{"compound": "an adlayer of CO on Si-terminated hexagonal MoSi2(10-11)", "system": "1.07 nm² cell", "method": "r²SCAN+rVV10//rev-vdW-DF2", "remark": "not checked against measurements; the surface itself rearranges", "integral adsorption energy per adsorbate at 11.2 nm⁻² (negative if bound) [eV]": -0.78}
{"compound": "an adlayer of PF3 on Si-terminated MnP-type RhSi(011) (axes b < a < c)", "system": "1.58 nm² cell", "method": "rev-vdW-DF2", "remark": "not checked against measurements", "integral adsorption energy per adsorbate at 4.4 nm⁻² (negative if bound) [eV]": -1.05, "integral adsorption energy per adsorbate at 5.1 nm⁻² (negative if bound) [eV]": -1.01}
{"compound": "CH3 adlayer on the Pt(111) surface", "system": "supercell area of 1.29 nm²", "method": "r²SCAN+rVV10//rev-vdW-DF2", "remark": "at best metastable in rev-vdW-DF2; a forced packing, past saturation", "integral adsorption energy per adsorbate at 11.7 nm⁻² (negative if bound) [eV]": -1.43}
{"compound": "CO adlayer on the Ru(0001) surface", "system": "supercell area of 1.02 nm²", "method": "RPBE//rev-vdW-DF2", "integral adsorption energy per adsorbate at 1.0 nm⁻² (negative if bound) [eV]": -1.65, "integral adsorption energy per adsorbate at 3.9 nm⁻² (negative if bound) [eV]": -1.62, "integral adsorption energy per adsorbate at 5.9 nm⁻² (negative if bound) [eV]": -1.55, "integral adsorption energy per adsorbate at 7.9 nm⁻² (negative if bound) [eV]": -1.46, "integral adsorption energy per adsorbate at 9.8 nm⁻² (negative if bound) [eV]": -1.32, "integral adsorption energy per adsorbate at 11.8 nm⁻² (negative if bound) [eV]": -1.26}
{"compound": "NO* on Al/Ni-terminated NiAl(110)", "system": "supercell area of 0.94 nm²", "method": "optB88-vdW//rev-vdW-DF2", "remark": "not checked against measurements", "integral adsorption energy per adsorbate at 1.1 nm⁻² (negative if bound) [eV]": -2.07, "integral adsorption energy per adsorbate at 2.1 nm⁻² (negative if bound) [eV]": -1.97, "integral adsorption energy per adsorbate at 4.3 nm⁻² (negative if bound) [eV]": -1.83, "integral adsorption energy per adsorbate at 5.3 nm⁻² (negative if bound) [eV]": -1.75, "integral adsorption energy per adsorbate at 13.8 nm⁻² (negative if bound) [eV]": -1.42, "integral adsorption energy per adsorbate at 14.9 nm⁻² (negative if bound) [eV]": -1.34}
{"compound": "atomic Zn adlayer on W(110)", "system": "supercell area of 1.14 nm²", "method": "RPBE//rev-vdW-DF2", "remark": "not checked against measurements; lies above a mixture of thinner and denser layers in rev-vdW-DF2", "integral adsorption energy per adsorbate at 2.6 nm⁻² (negative if bound) [eV]": -1.21, "integral adsorption energy per adsorbate at 5.3 nm⁻² (negative if bound) [eV]": -1.30, "integral adsorption energy per adsorbate at 7.9 nm⁻² (negative if bound) [eV]": -1.35, "integral adsorption energy per adsorbate at 10.5 nm⁻² (negative if bound) [eV]": -1.41, "integral adsorption energy per adsorbate at 16.7 nm⁻² (negative if bound) [eV]": -1.23}
{"compound": "an adlayer of tmeda on Ni/Si-terminated NiSi(010) (axes b < a < c)", "system": "1.73 nm² cell, tmeda: tetramethylethylenediamine", "method": "r²SCAN+rVV10//rev-vdW-DF2", "remark": "not checked against measurements", "integral adsorption energy per adsorbate at 0.6 nm⁻² (negative if bound) [eV]": -2.34, "integral adsorption energy per adsorbate at 1.2 nm⁻² (negative if bound) [eV]": -2.00, "integral adsorption energy per adsorbate at 1.7 nm⁻² (negative if bound) [eV]": -1.66, "integral adsorption energy per adsorbate at 2.3 nm⁻² (negative if bound) [eV]": -1.31}
{"compound": "an adlayer of cod on Ir(211)", "system": "1.82 nm² cell, cod: 1,5-cyclooctadiene", "method": "r²SCAN+rVV10//rev-vdW-DF2", "remark": "not checked against measurements", "integral adsorption energy per adsorbate at 0.5 nm⁻² (negative if bound) [eV]": -3.80, "integral adsorption energy per adsorbate at 1.1 nm⁻² (negative if bound) [eV]": -3.76, "integral adsorption energy per adsorbate at 1.6 nm⁻² (negative if bound) [eV]": -3.52, "integral adsorption energy per adsorbate at 2.2 nm⁻² (negative if bound) [eV]": -3.33, "integral adsorption energy per adsorbate at 2.7 nm⁻² (negative if bound) [eV]": -2.77, "integral adsorption energy per adsorbate at 3.3 nm⁻² (negative if bound) [eV]": -2.39}
{"compound": "an adlayer of AlCl on Rh(211)", "system": "1.07 nm² cell", "method": "RPBE//rev-vdW-DF2", "remark": "not checked against measurements; at best metastable in rev-vdW-DF2", "integral adsorption energy per adsorbate at 5.6 nm⁻² (negative if bound) [eV]": -3.18, "integral adsorption energy per adsorbate at 14.1 nm⁻² (negative if bound) [eV]": -2.23}
{"compound": "layer of adsorbed C6H6 on Si/Ti-terminated C54-phase TiSi2(131) (lattice parameters a < b < c)", "system": "supercell area of 1.11 nm²", "method": "rev-vdW-DF2", "remark": "not checked against measurements; a forced packing, past saturation", "integral adsorption energy per adsorbate at 3.6 nm⁻² (negative if bound) [eV]": -0.49}
{"compound": "overlayer of AlCl on Al-terminated RuAl(100)", "system": "supercell area of 1.07 nm²", "method": "r²SCAN+rVV10//rev-vdW-DF2", "remark": "not checked against measurements", "integral adsorption energy per adsorbate at 0.9 nm⁻² (negative if bound) [eV]": -1.57, "integral adsorption energy per adsorbate at 3.7 nm⁻² (negative if bound) [eV]": -2.57, "integral adsorption energy per adsorbate at 4.7 nm⁻² (negative if bound) [eV]": -2.59, "integral adsorption energy per adsorbate at 5.6 nm⁻² (negative if bound) [eV]": -2.49, "integral adsorption energy per adsorbate at 6.5 nm⁻² (negative if bound) [eV]": -2.46, "integral adsorption energy per adsorbate at 8.4 nm⁻² (negative if bound) [eV]": -2.25}
{"compound": "adlayer of tmeda on Al/Co-terminated CoAl(110)", "system": "1.6 nm² cell, tmeda: tetramethylethylenediamine", "method": "r²SCAN+rVV10//rev-vdW-DF2", "remark": "not checked against measurements; the slab's lower magnetic state isn't used", "integral adsorption energy per adsorbate at 0.6 nm⁻² (negative if bound) [eV]": -1.51, "integral adsorption energy per adsorbate at 1.3 nm⁻² (negative if bound) [eV]": -1.36, "integral adsorption energy per adsorbate at 1.9 nm⁻² (negative if bound) [eV]": -1.15}